amorphous indium gallium zinc oxide with an atomic ratio of In:Ga:Zn = 4:2:3, O atom (bonded to 3 In and 1 Ga; 3.48 Å from the defect) at an O vacancy (charge +2; the missing O was bonded to 3 In; nearest metals In at 2.3 Å, In at 2.4 Å, In at 2.7 Å, Ga at 3.0 Å and Zn at 3.1 Å) by DFT-r2SCAN (remark: not checked against measurements; a learned potential made the glass; includes a lasting rearrangement of the glass; without the cell's charged background, about 0.2 eV higher per unit of positive charge; with the core hole its sign may differ) → O 1s binding energy shift without final-state effects, relative to the O average in the defect-free film 0.41 eV, initial-state O 1s core-level binding energy shift relative to the same atom in the defect-free structure 0.05 eV
atomic Rh adsorbed on Rh(111) precovered with 9.9 AlF per nm², 1.01 nm² cell by r2SCAN+rVV10//rev-vdW-DF2 (remark: the same calculation in rev-vdW-DF2 missed its lab check on clean surfaces; the slab's lower magnetic state isn't used) → formation energy with respect to Rh(s) -0.33 eV, E$_{ads}$ − E$_{ads}$(clean surface), positive if weaker -1.95 eV
B4 zinc monoxide, Pt interstitial ($\mathrm{Pt_{i}}$) by r2SCAN with HSE06 band edges (remark: a lower state may be missing; an unsure finite-size correction; such peaks were too low in GaN) → PL band maximum ħω_max for radiative capture of a CBM electron in charge state +4 0.67 eV
a-SiO$_2$ with 4.1 OH/nm², etch step (*O)2SiF(OH) + HCl(g) → (*O)2SiClF + H2O(g) (HCl replacing OH), site with one Si atom initially bonded to one F (1.59 Å) and three O (1.59, 1.61, 1.63 Å), 1.45 nm² surface cell by transition-state theory on rev-vdW-DF2//r2SCAN+rVV10 (remark: r2SCAN+rVV10 missed its lab check on barriers; one patch of a glass that a learned potential made; one site of one small amorphous model; the reference surface relaxed to a lower form; the surface is metastable, as it has a lower form) → lg(r/s⁻¹) per free surface site at 25 °C, starting from the gas at a pressure of 1 Torr -6.4, lg(r/s⁻¹) per free surface site at 250 °C, starting from the gas at a pressure of 1 Torr -2.8, lg(r/s⁻¹) per free surface site at 600 °C, starting from the gas at a pressure of 1 Torr -0.9, log10 of the rate constant (s⁻¹) from the adsorbed state at 25 °C -1.4, log10 of the rate constant (s⁻¹) from the adsorbed state at 250 °C 4.1, log10 of the rate constant (s⁻¹) from the adsorbed state at 600 °C 6.9